When a scandium–zirconium defect pair (ScAl–ZrAl) in aluminum nitride (0 charge state, S = 1/2, symmetry close to C1) is calculated with DFT-HSE06, the net unpaired spin on all aluminum atoms combined is 0.14 electrons, the net unpaired spin on all nitrogen atoms combined is 0.24 electrons, the net unpaired spin on all scandium atoms combined is 0.29 electrons and the net unpaired spin on all zirconium atoms combined is 0.32 electrons.
We ran DD-PBE0 on HSE06 geometries on a chlorine–silicon defect pair (ClO–SiAl) in alpha-aluminium oxide (space group R-3c) (-1 charge state, S = 1/2, symmetry close to C1) and found that its net unpaired spin on all aluminum atoms combined is 0.07 electrons, its net unpaired spin on all chlorine atoms combined is 0.07 electrons, its net unpaired spin on all oxygen atoms combined is 0.30 electrons and its net unpaired spin on all silicon atoms combined is 0.55 electrons.